First-principles data

A Nb-for-Si substitution (Nb_Si) in 4H-SiC [No. 186] (4H polytype, charge -1, spin 1, on the quasi-cubic site of Si, about C3v symmetry, nucleus: C with 3 Si at 1.85 Å and 1 Nb at 2.23 Å, 2.23 Å from the atom with the most spin) was studied in r2SCAN on HSE06 geometries (remark: in a test radical the isotropic part was over 25% off the all-electron value), where its isotropic ¹³C hyperfine coupling a equals -8.61 MHz and its axial ¹³C hyperfine coupling b (A∥ = a + 2b) equals 0.02 MHz.
A substitutional In impurity (In_C) in cubic diamond (C) (charge +1, spin 1, about C3v symmetry, nucleus: C with 3 C at 1.50 Å and 1 In at 1.88 Å, 3.14 Å from the atom with the most spin) was studied in HSE, where its isotropic ¹³C hyperfine coupling a equals -4.47 MHz, its axial ¹³C hyperfine coupling b (A∥ = a + 2b) equals -0.92 MHz, its net spin on the atom (in its Voronoi cell) equals 0.000 electrons, its net s spin on the atom (in its PAW sphere) equals -0.001 electrons and its net p spin on the atom (in its PAW sphere) equals -0.001 electrons.
Within HSE, an Y-for-Al substitution next to a C-for-Al substitution (Y_Al–C_Al) in α-Al₂O₃ [No. 167] (charge +2, spin 1/2, about C1 symmetry, nucleus: C with 3 O at 1.29 to 1.30 Å, part of the defect, 2.99 Å from the atom with the most spin) is found to have an isotropic ¹³C hyperfine coupling a of -0.04 MHz, an axial ¹³C hyperfine coupling b (A∥ = a + 2b) of 0.61 MHz and a net spin on the atom (in its Voronoi cell) of 0.000 electrons.